compound, space group, functional, remark, result
Sc2TiV5Mo4B8C4, Cmmm, r2SCAN, -, total magnetic moment per atom 0.00 μB/atom
MoO3 on SiH, -, r2SCAN+rVV10 with HSE06 band edges, "unreliable, as it has next to no gap; this method failed a lab check: barrier for holes", valence band offset Ev(bottom layer) − Ev(top layer) 2.40 eV
"Im-3m Cs(110) on Pm-3m MgAu(111), fit 3", -, r2SCAN+rVV10, -, W_sep 0.876 J m⁻²; shortest interfacial contact distance 3.45 Å; contact potential difference Φ(film) − Φ(substrate) -2.23 eV
ordered W0.25Mo0.75Si2, No. 123, r2SCAN, -, modulus of rigidity (G) 199 GPa; Young's modulus E 460 GPa
Fm-3m Li2Te(111) on F-43m CdS(110), -, r2SCAN+rVV10 with HSE06 band edges, -, valence band offset Ev(film) − Ev(substrate) 0.513 eV; conduction band offset Ec(film) − Ec(substrate) 1.32 eV
P-3m1 La2O2S(01-11) on a P63mc MgTe(11-20) substrate, -, r2SCAN+rVV10, -, W_sep 0.550 J m⁻²; shortest interfacial contact distance 1.95 Å; potential step due to the interface dipole -1.46 eV
AlCo4Fe5, No. 123, r2SCAN, -, heat of formation -0.24 eV atom⁻¹
NbSi2 on InGaAs2(110), -, r2SCAN with HSE06 band edges, this method failed a lab check: a barrier's change between two contacts on one III–V crystal; this method failed a lab check: a barrier's change between two nitrides or other such compounds on Si or Ge, n-type Schottky barrier height -0.0309 eV; p-type Schottky barrier height 0.550 eV
Pm-3m LuPd(100) on a Fm-3m KF(100) substrate, -, r2SCAN+rVV10, -, shortest interfacial contact distance 2.10 Å; potential step due to the interface dipole 3.87 eV
"P63/mmc Co(0001) on a F-43m AlSb(111)A substrate, fit 3", -, r2SCAN+rVV10, this method failed a lab check: work of separation, W_sep 2.17 J m⁻²
"P42/mnm MgSb2O6(100) on a F-43m GaN(100) substrate, fit 2", -, r2SCAN+rVV10, -, W_sep 3.46 J m⁻²; shortest interfacial contact distance 1.88 Å; potential step due to the interface dipole -0.761 eV
TiN(001) bonded to Zr-terminated SrZrO3(010), -, r2SCAN+rVV10 with HSE06 band edges, -, n-type Schottky barrier height 1.08 eV